Computed values

formula; space group; case; functional; remark; result
cubic AuNi2Si (gold nickel silicide); Fm-3m; -; r2SCAN; -; "density of states N(E) averaged over approximately E_F ± 0.2 eV 0.481 states/eV per atom; mean Fermi velocity ⟨v_F⟩ 6.989 10⁵ m/s"
D022 VAl3; -; (001)-plane biaxial strain: +1%; LAK; doubtful; density of states N(E) averaged over approximately E_F ± 0.2 eV 0.154 states/eV per atom
AlB2-type NbB2; P6/mmm; -; PBE; -; "density of states N(E) averaged over approximately E_F ± 0.2 eV 0.334 states/eV per atom; mean Fermi velocity ⟨v_F⟩ 8.265 10⁵ m/s; unscreened plasma energy averaged over polarisation directions 8.492 eV; unscreened plasma energy in the basal plane 8.356 eV; ħω_p,c 8.757 eV; mean ρ_0 × λ over crystal directions 6.046 10⁻¹⁶ Ω m²"
trigonal Pt-Al compound Pt2Al3; P-3m1; -; PBE; -; density of states N(E) averaged over approximately E_F ± 0.2 eV 0.176 states/eV per atom
trigonal Hf2VCN2; P3m1; -; r2SCAN+rVV10; -; density of states N(E) averaged over approximately E_F ± 0.2 eV 0.363 states/eV per atom
tetragonal Zr-Ga compound ZrGa3; I4/mmm; -; PBE; -; "density of states N(E) averaged over approximately E_F ± 0.2 eV 0.289 states/eV per atom; mean Fermi velocity ⟨v_F⟩ 7.204 10⁵ m/s"
cubic MgCNi3; Pm-3m; -; revPBE; -; density of states N(E) averaged over approximately E_F ± 0.2 eV 0.919 states/eV per atom
tetragonal Rh-Ni-Ag compound RhNiAg2; P4/mmm; -; LDA; doubtful: a missing or small moment may come from starting with too little spin, or none; "density of states N(E) averaged over approximately E_F ± 0.2 eV 1.656 states/eV per atom; mean Fermi velocity ⟨v_F⟩ 2.349 10⁵ m/s; maximum local spin moment 0.000 μB"
hexagonal ReB2; -; under uniaxial strain of -0.5% in the [0001] direction; PBEsol; -; "density of states N(E) averaged over approximately E_F ± 0.2 eV 0.207 states/eV per atom; unscreened plasma energy averaged over polarisation directions 6.128 eV; unscreened plasma energy in the basal plane 4.594 eV; ħω_p,c 8.394 eV; mean ρ_0 × λ over crystal directions 10.88 10⁻¹⁶ Ω m²; bulk resistivity × MFP, basal plane 17.15 10⁻¹⁶ Ω m²"
body-centered cubic Ba; -; at 1.5 GPa; PBE; -; "density of states N(E) averaged over approximately E_F ± 0.2 eV 1.172 states/eV per atom; mean Fermi velocity ⟨v_F⟩ 4.272 10⁵ m/s; unscreened plasma energy averaged over polarisation directions 3.549 eV; mean ρ_0 × λ over crystal directions 18.35 10⁻¹⁶ Ω m²"
trigonal Ag-In compound AgIn; P-3m1; -; rSCAN; doubtful; "density of states N(E) averaged over approximately E_F ± 0.2 eV 0.281 states/eV per atom; mean Fermi velocity ⟨v_F⟩ 11.02 10⁵ m/s"
hexagonal NiSe; P63/mmc; -; LDA; -; "density of states N(E) averaged over approximately E_F ± 0.2 eV 0.603 states/eV per atom; mean Fermi velocity ⟨v_F⟩ 4.339 10⁵ m/s"
TaVN2; Pmm2; on the lattice of TaNbN2; r2SCAN+SOC; -; density of states N(E) averaged over approximately E_F ± 0.2 eV 0.068 states/eV per atom
cubic Li-Cu-Sn compound Li2CuSn; F-43m; -; LDA; -; "density of states N(E) averaged over approximately E_F ± 0.2 eV 0.244 states/eV per atom; mean Fermi velocity ⟨v_F⟩ 10.38 10⁵ m/s; Hill shear modulus 41.68 GPa; VRH Young's modulus 104.0 GPa; C11 96.45 GPa; C12 55.06 GPa"
CaC2-type LuC2; -; -; PBE; -; "density of states N(E) averaged over approximately E_F ± 0.2 eV 0.228 states/eV per atom; mean Fermi velocity ⟨v_F⟩ 10.29 10⁵ m/s"
trigonal TaTi2C3 (tantalum titanium carbide); P-3m1; -; r2SCAN; -; "density of states N(E) averaged over approximately E_F ± 0.2 eV 0.240 states/eV per atom; unscreened plasma energy averaged over polarisation directions 5.438 eV; unscreened plasma energy in the basal plane 5.335 eV; ħω_p,c 5.638 eV; mean ρ_0 × λ over crystal directions 11.82 10⁻¹⁶ Ω m²; bulk resistivity × MFP, basal plane 12.30 10⁻¹⁶ Ω m²"
Cu2Al3; P-3m1; -2% biaxial strain in the (0001) plane; PBEsol; -; "density of states N(E) averaged over approximately E_F ± 0.2 eV 0.236 states/eV per atom; unscreened plasma energy averaged over polarisation directions 6.339 eV; unscreened plasma energy in the basal plane 6.552 eV; ħω_p,c 5.889 eV; mean ρ_0 × λ over crystal directions 12.86 10⁻¹⁶ Ω m²; bulk resistivity × MFP, basal plane 12.17 10⁻¹⁶ Ω m²"
A15 V3Sb; Pm-3n; -; LDA (VWN); doubtful; density of states N(E) averaged over approximately E_F ± 0.2 eV 0.580 states/eV per atom
epsilon-TiH2; -; at 12 GPa; AM05; -; "density of states N(E) averaged over approximately E_F ± 0.2 eV 0.291 states/eV per atom; mean Fermi velocity ⟨v_F⟩ 2.920 10⁵ m/s"
rock-salt ScSb; Fm-3m; -; PBE+SOC; -; "density of states N(E) averaged over approximately E_F ± 0.2 eV 0.185 states/eV per atom; mean Fermi velocity ⟨v_F⟩ 6.783 10⁵ m/s"
tetragonal LaIr2Si2 (lanthanum iridium silicide); I4/mmm; -; optB88-vdW; -; density of states N(E) averaged over approximately E_F ± 0.2 eV 0.374 states/eV per atom
tetragonal TiTaGe2 (titanium tantalum germanide); P4/mmm; -; r2SCAN; -; "density of states N(E) averaged over approximately E_F ± 0.2 eV 0.711 states/eV per atom; unscreened plasma energy averaged over polarisation directions 6.350 eV; unscreened plasma energy in the basal plane 6.768 eV; ħω_p,c 5.418 eV; mean ρ_0 × λ over crystal directions 7.806 10⁻¹⁶ Ω m²; bulk resistivity × MFP, basal plane 7.135 10⁻¹⁶ Ω m²"
B11 ZrAg; -; under uniaxial strain of +2.4% in the [110] direction; rVV10; -; "density of states N(E) averaged over approximately E_F ± 0.2 eV 0.597 states/eV per atom; mean Fermi velocity ⟨v_F⟩ 4.441 10⁵ m/s; strain energy E_s 4.640 meV atom⁻¹; σ_uniaxial (tensile > 0) 2.966 GPa"
NiAs-type ScTe; -; +2.4% [0001] uniaxial strain, lateral dimensions fixed; PBE; -; "density of states N(E) averaged over approximately E_F ± 0.2 eV 0.860 states/eV per atom; mean Fermi velocity ⟨v_F⟩ 3.152 10⁵ m/s; strain energy E_s 4.650 meV atom⁻¹; σ_uniaxial (tensile > 0) 2.279 GPa"